Simulation summary

NbGe2 (space group P6222), at 300 K; r²SCAN; median mean free path of heat carriers 38 nm; median v_g (heat carriers) 3.1 km s⁻¹; median τ of heat-carrying phonons 13 ps
LaScTe3 (space group No. 62), at 300 K; r2SCAN+rVV10; median mean free path of heat carriers 12 nm; median v_g (heat carriers) 1.5 km s⁻¹; median τ of heat-carrying phonons 8.5 ps
SrGe2P2 (space group P42mc), at 300 K; r²SCAN; median mean free path of heat carriers 34 nm; median v_g (heat carriers) 2.9 km s⁻¹; median τ of heat-carrying phonons 8.9 ps
O7Se2Tb2 (space group No. 138), at 300 K; r²SCAN; median mean free path of heat carriers 25 nm; median v_g (heat carriers) 2.6 km s⁻¹; median τ of heat-carrying phonons 9.6 ps